Simulation summary

Within MACE-MPA-0 (machine-learned potential), rhombohedral MgCu4S5 (R3m, rhombohedral) is found to have a lowest optical phonon at the zone centre (negative if imaginary) of 32.33 cm⁻¹. spinel MgIn2O4 (Fd-3m) was studied in MACE-MPA-0 (machine-learned potential), where its volume equals 13.2 Å³/atom. CuInAg (I4mm) (on the lattice of CuInSn) was studied in rev-vdW-DF2 (remark: doubtful), where its mean Fermi velocity equals 10.72 10⁵ m/s. A sheet of CuBr was studied in DFT-PBEsol, where its calculated band gap equals 1.61 eV. Pt5SSe6Te3 (P3m1) (-0.5% biaxial strain in the (0001) plane) was studied in rev-vdW-DF2, where its density of states within about 0.4 eV of the Fermi level equals 0.366 states/eV per atom, its energy relative to the unstrained cell equals 0.549 meV/atom and its mean in-plane stress, positive in tension equals -0.815 GPa. Within DFT-r2SCAN, cubic CuCd (Pm-3m, cubic) (at the lattice parameters of CuZn) is found to have a density of states within about 0.2 eV of the Fermi level of 0.210 states/eV per atom and a mean Fermi velocity of 15.47 10⁵ m/s. In3GaSe2S2 (P3m1) (-1.5% biaxial strain in the (0001) plane) was studied in DFT (LDA), where its electron effective mass equals 0.11 m_e. monoclinic Na2TaNbO6 (Cm, monoclinic) was studied in DFT-PBE (remark: doubtful), where its hole mass (harmonic mean over directions) equals 1.681 m_e. Within DFT (LDA), hexagonal CoCu2Sn (P-6m2, hexagonal) (remark: not the ground state) is found to have a density of states within about 0.2 eV of the Fermi level of 1.051 states/eV per atom, a mean Fermi velocity of 2.462 10⁵ m/s, a spin polarisation near the Fermi level of -46.89 % and a largest spin moment on one atom of 0.977 μB. cubic Cu4SnAs4 (P-43m, cubic) was studied in DFT-r2SCAN, where its volume equals 20.5 Å³/atom. zinc-blende Si0.5Ge0.5 ((110)-plane biaxial strain: +2.4%) was studied in GFN1-xTB (tight binding), where its volume equals 23.9 Å³/atom. Ru4Ge3Si (R3) (-1.5% biaxial strain in the (0001) plane) was studied in DFT-r2SCAN, where its volume equals 13.7 Å³/atom.